{"compound": "clean (111) surface of rhodium", "system": "surface Rh atom (bonded to 9 Rh, and to S of the adsorbate; 0.1 Å above the adsorbate-free surface's top heavy atom; one of 2 alike) beside intact adsorbed EtSH, adsorbed at a surface density of 1.01 × 10¹⁴ per cm²", "method": "r²SCAN ΔSCF on r²SCAN+rVV10 geometries", "remark": "its lab check passed, but had no case like this; at best metastable, as a reacted form is lower", "Rh 3d5/2 core-level binding energy relative to E_F (calibrated against one experimental peak) [eV]": 307.10, "binding energy offset of the rhodium 3d5/2 photoemission peak from the substrate's own peak [eV]": -0.12, "Rh 3d5/2 CLS in the initial-state approximation, relative to the substrate peak [eV]": -0.28, "Rh 3d5/2 final-state shift vs. the substrate line [eV]": 0.16}
{"compound": "surface reaction CH3_ads → CH2_ads + H_ads on IrAl(110), Al/Ir termination", "method": "optB88-vdW//rev-vdW-DF2", "remark": "the same calculation in rev-vdW-DF2 missed its lab check", "activation barrier relative to the adsorbed reactant [eV]": 0.62}
{"compound": "a regular Ga-O bond near the interface of amorphous SiO2 on β-Ga2O3(-201)", "system": "0.0 Å into the β-Ga2O3 from interface 1, total charge 0, reaction: Ga-O + H2 → Ga-H + H-O", "method": "r²SCAN+rVV10", "remark": "one path at one site in one model; the bonds that change differ from those named; not checked against measurements", "ΔE_IS vs. neutral site + H2(g) [eV]": 0.56, "apparent reaction barrier measured from the isolated neutral site and gaseous H2 [eV]": 0.61, "E_FS − E(site⁰) − E(H2, gas) [eV]": -0.37}
{"compound": "the aqueous conversion of [Bi(C2H5NO2)(OH)(H2O)3]²⁺ (distorted pentagonal pyramidal, singlet, ligand bound by 2 carboxyl O, protonated at amine N) to [Bi(C2H5NO2)(OH)(H2O)3]²⁺ (square pyramidal, singlet, ligand bound by 1 carboxyl O, protonated at amine N)", "system": "ligand, in any protonation state: glycinate", "method": "r²SCAN-D4/SMD//B3LYP-D4 with no outer waters", "remark": "not checked against measurements", "standard Gibbs energy change (ΔG°, 25 °C) [kJ mol⁻¹]": 7.8}
{"compound": "amorphous 3:1:1 indium-gallium-zinc oxide", "system": "In atom (neighbours O at 2.06, 2.09, 2.14, 2.21 and 2.35 Å; nearest metal Ga at 2.92 Å; 2.71 Å from the defect) at an O vacancy (charge +1; the missing O was bonded to 3 In and 1 Zn; nearest metals In at 2.1 Å, In at 2.3 Å, Zn at 2.6 Å, In at 2.7 Å and Zn at 2.9 Å)", "method": "DFT (r2SCAN)", "remark": "not checked against measurements; a learned potential made the glass; it may ionize in a larger cell; this method's Ga and In couplings were 30 to 70% too small in two measured radicals; the isotropic part lacks core polarization; this form is never the stable one in HSE06", "a_iso(¹¹⁵In) [MHz]": 237, "¹¹⁵In hyperfine interaction along the principal axis of weakest coupling [MHz]": 235, "principal ¹¹⁵In hyperfine coupling constant of intermediate magnitude [MHz]": 236, "¹¹⁵In hyperfine interaction along the principal axis of strongest coupling [MHz]": 242}
{"compound": "a single Ru adatom at an A step (with a square microfacet), with Ge in every third site of its edge, of Ru(0001)", "method": "transition-state theory on PBEsol", "remark": "the same calculation in r2SCAN+rVV10 missed its lab check on barriers; functionals disagree on its spin; the added element's arrangement is assumed", "edge-diffusion jump rate per path along the base of the step at 25 °C [s⁻¹]": 1.3e-14, "edge-diffusion jump rate per path along the base of the step at 100 °C [s⁻¹]": 2.9e-09, "edge-diffusion jump rate per path along the base of the step at 250 °C [s⁻¹]": 0.0035, "edge-diffusion jump rate per path along the base of the step at 400 °C [s⁻¹]": 8.2}
{"compound": "the aqueous cleavage of the Si-N bond of Si(OSiH3)3-NHSiH3 (a cluster model of silicon oxynitride) by HF", "system": "3 further explicit waters, etchant at 1 mol/L, associative path", "method": "ωB97M-V/C-PCM//B3LYP-D4", "remark": "this method missed its lab check; the change with temperature is unreliable; ωB97M-V's Si-N barriers are far below those from measured etch rates", "log10 of the pseudo-first-order Eyring rate constant per bond in s⁻¹ at 80 °C and 1 mol/L etchant": 1.4}
{"compound": "diffusion of the Al interstitial or interstitialcy along the Σ5 (210)[001] symmetric tilt grain boundary in diamond-cubic Si", "system": "charge state +1", "method": "DD-PBE0", "remark": "not checked against measurements; no finite-size charge correction", "migration barrier E_m, [001] direction [eV]": 0.59, "migration barrier E_m, [1-20] direction [eV]": 1.49}
{"compound": "Ce-doped m-Hf0.5Zr0.5O2 (P21/c), 12.5 cat% Ce", "system": "stress-free, Hf14Zr14Ce4O64 SQS supercell, one configuration", "method": "hybrid DFT (HSE06)", "remark": "not checked against measurements", "theoretical band gap E_g (counting any defect levels) [eV]": 4.09}
{"compound": "the reaction CH3CCHC* → CH2CCHC* + H* on Co/Si-terminated CoSi2(110)", "method": "optB88-vdW//rev-vdW-DF2", "remark": "not checked against measurements", "reaction energy E_rxn, non-interacting separate adsorbates [eV]": 0.33}
{"compound": "B3 aluminium antimonide", "system": "Ni in an interstitial position", "method": "G0W0 from r²SCAN + r²SCAN+rVV10 relaxation energies", "remark": "a lower state may be missing; spin-orbit coupling matters here, and is left out; less sure for a partly filled d or f shell; a charge may not be stable; not converged with the cell's size; not checked against measurements", "ε(0/-2) − E_v [eV]": 1.70}
{"compound": "amorphous 1:3:2 indium-gallium-zinc oxide", "system": "Ga atom (bonded to 4 O; 2.50 Å from the defect) at interstitial H (charge +1; as a hydroxyl; nearest metals Zn at 2.5 Å, In at 2.5 Å, Ga at 2.5 Å, Zn at 2.6 Å and In at 2.7 Å)", "method": "DFT (r2SCAN)", "remark": "not checked against measurements; a learned potential made the glass; without the cell's charged background, about 0.2 eV higher per unit of positive charge; with the core hole its sign may differ", "Ga 1s BE shift (initial state only) vs. mean Ga BE of the defect-free film [eV]": 0.17, "ΔE_B(Ga 1s, initial state) with respect to the same site in the defect-free cell [eV]": -0.14}
{"compound": "bare TiN(100)", "system": "reaction OctSH → C8H17S* + H* (by S-H scission, with the H going to the surface's N; OctSH = 1-octanethiol), 1.78 nm² cell", "method": "r²SCAN+rVV10", "d_TS(H–N) of the bond formed in the reaction [Å]": 1.45, "S–H separation at the saddle point for the bond that breaks [Å]": 1.57, "minimum possible magnitude of the transition state's imaginary frequency [1/cm]": 903}
{"compound": "polar Pca2₁ ZrO2 containing Y on 6.25% of cation sites together with compensating O-site vacancies on 1.56% of O sites", "system": "film orientation (001), biaxial strain -2%, one Zr30Y2O63 SQS, switching path: uniform, via Pbcm, oxygen through the cation planes", "method": "DFT-PBEsol", "remark": "the same calculation in r2SCAN+rVV10 missed its lab check; real films switch at far lower fields", "homogeneous-switching coercive field from the path's steepest slope, forward [MV/cm]": 17.1, "intrinsic coercive field from the maximum slope of the switching path, backward [MV/cm]": 17.9}
{"compound": "NaCl-type tin antimonide", "system": "r²SCAN geometry", "method": "PBEsol + Boltzmann transport with a constant mean free path", "remark": "not checked against measurements; without dispersion, so weakly bound layers or chains may lie too far apart", "three-axis average of the transverse orbital MR at a field-mean free path product of 100 T nm [%]": 1.1, "three-axis average of the transverse orbital MR at a field-mean free path product of 1000 T nm [%]": 25, "three-axis-averaged longitudinal orbital magnetoresistance at Bλ = 100 T·nm [%]": 0.22, "three-axis-averaged longitudinal orbital magnetoresistance at Bλ = 1000 T·nm [%]": 6.6}
{"compound": "clean (001)-oriented C54 TiSi2 surface", "system": "N atom (bonded to 2 Si and 2 Ti of the surface) of adsorbed atomic N, adsorbed at a surface density of 0.64 × 10¹⁴ per cm²", "method": "RPBE ΔSCF on r²SCAN+rVV10 geometries", "remark": "not checked against measurements; the thin slab distorts; the surface is metastable, as it has a lower form", "N 1s CLS relative to N coordinated to 3 H in an isolated NH3 molecule, with the pre-adsorption surface work function added [eV]": -5.11}
{"compound": "HfO2 (amorphous, 6.7 surface OH per nm²)", "system": "surface Hf atom (bonded to 6 O, and to O of the adsorbate; 3.2 Å below the adsorbate-free surface's top heavy atom) beside intact adsorbed EtCOOH, adsorbed at a surface density of 0.84 × 10¹⁴ per cm²", "method": "r²SCAN ΔSCF on r²SCAN+rVV10 geometries", "remark": "its lab check passed, but had no case like this; one small patch, and a learned potential made the glass; less sure for a transition metal in a compound", "binding energy offset of the hafnium 4f7/2 photoemission peak from the substrate's own peak [eV]": 0.39, "Hf 4f7/2 CLS in the initial-state approximation, relative to the substrate peak [eV]": 0.29, "Hf 4f7/2 final-state shift vs. the substrate line [eV]": 0.10}
{"compound": "HCHO adsorbed on amorphous Al2O3 with 7.2 OH per nm²", "system": "coverage 0.90 per nm², intact", "method": "r²SCAN+rVV10", "remark": "one small patch, and a learned potential made the glass; the surface is metastable, as it has a lower form; at best metastable, as a reacted form is lower in r2SCAN+rVV10", "net atoms-in-molecules (Bader) charge on the adsorbate [e]": -0.01, "adsorption-induced vacuum level shift [eV]": -0.56}
{"compound": "Ba substituting for Hf at the 180° domain wall on (010) in ferroelectric orthorhombic (Pca2_1) Hf0.5Zr0.5O2", "system": "wall: locally Pbca with tetragonal pattern reversed and polar layers in register, cation order: alternating planes along c, charge: -2, defect position: (0, 0, 0) in nonpolar parent cell, wall area per defect: 53 Å², wall motion: O crosses cation plane", "method": "r²SCAN+rVV10", "remark": "not checked against measurements; uncorrected for its images' field, which can attract the wall", "easier-direction activation barrier for a domain-wall step across the defect [eV]": 0.612, "barrier to the wall stepping through the defect in the less favorable direction [eV]": 0.758, "maximum cumulative energy rise as the domain wall passes the defect, easier direction [eV]": 0.909, "overall DW propagation barrier across the defect site (harder direction) [eV]": 1.055}
{"compound": "the aqueous conversion of [Sn(C2H4NO2)(H2O)2]⁺ (seesaw, singlet, ligand bound by 1 amine N and 1 carboxyl O) to [Sn(C2H5NO2)(OH)(H2O)]⁺ (trigonal pyramidal, singlet, ligand bound by 1 carboxyl O, protonated at amine N)", "system": "balanced by liquid water; ligand, in any protonation state: glycinate", "method": "ωB97M-V/SMD//B3LYP-D4 with 12 explicit outer waters and a learned potential's vibrations", "remark": "not checked against measurements; unsure by about 10 kJ/mol", "standard Gibbs energy change (ΔG°, 25 °C) [kJ mol⁻¹]": 9.0}
{"compound": "SiO2 (amorphous, 4.1 surface OH per nm²)", "system": "intact adsorbed SiPh(OMe)3, adsorbed at a surface density of 0.69 × 10¹⁴ per cm²", "method": "r²SCAN on r²SCAN+rVV10 geometries", "remark": "one small patch, and a learned potential made the glass; the surface is metastable, as it has a lower form", "adsorbate-induced vacuum level shift relative to the adsorbate-free surface [eV]": -0.40}
{"compound": "bare molybdenum(110)", "system": "bis(ethylbenzene)molybdenum adsorbed on a full inhibitor layer of bis(dimethylamino)dimethylsilane (bound by SiMe2(NMe2)2 → SiC6H17N2* + ½ H2; 2.0 per nm²), supercell area 1.54 nm², p_gas = 10 Pa", "method": "transition-state theory on rev-vdW-DF2//r²SCAN+rVV10", "remark": "not checked against measurements; a structure isn't fully relaxed; with estimated vibrations", "log10 of the equilibrium fractional coverage by the intact molecule at 250 °C, ignoring reactions": -8.3}
{"compound": "the gas-phase ion-pair formation e⁻ + GeH(NH2)3 → Ge(NH2)3⁺ + H⁻ + e⁻", "method": "CCSD(T)//ωB97X-D3(BJ)", "remark": "not checked against measurements", "thermodynamic threshold energy at 0 K [eV]": 8.80}
{"compound": "InGaZnO4 (amorphous, quench rate = 3 K/ps)", "system": "O atom (bonded to 2 Ga and 2 Zn; 3.33 Å from the defect) at an O vacancy holding one H (charge -1; as H on metal; the missing O was bonded to 1 In and 2 Ga; nearest metals Ga at 1.6 Å, In at 1.6 Å, Ga at 2.2 Å, In at 3.1 Å and Ga at 3.6 Å)", "method": "DFT (r2SCAN)", "remark": "such values missed their lab check; a learned potential made the glass; metals trap two of the electrons, and in HSE06 such forms are almost never as stable as charge +1", "electric quadrupole coupling constant C_Q of the O-17 nucleus [MHz]": -1.85, "η (EFG)": 0.54}